Computed values

r2SCAN predicts that O vacancy with added N near the amorphous La2O3/amorphous SiO2 interface (1.8 Å into the amorphous La2O3 from interface 1) (remark: one site in one model; the passivant doesn't stay bonded at the defect; the defect moves or rebonds away from this site; includes a wider rearrangement of the stack; an unsure charge correction; its depth differs with its charge; the same calculation in HSE06 missed its lab check) has a trap energy ET − EV for the +5/+4 transition, with respect to the a-La2O3 valence band of 0.94 eV.
TASK predicts that missing O atom near the interface of amorphous La2O3 with amorphous HfO2 (5.7 Å into the amorphous La2O3 from interface 1, at a site bonded to 4 La) (remark: one site in one model; the glass itself may hold the carrier; the defect moves or rebonds away from this site; not converged with the cell's size; a lower structure may be missing; the same calculation in HSE06 missed its lab check) has a trap energy ET − EV for the +2/-1 transition, with respect to the a-La2O3 valence band of 3.87 eV.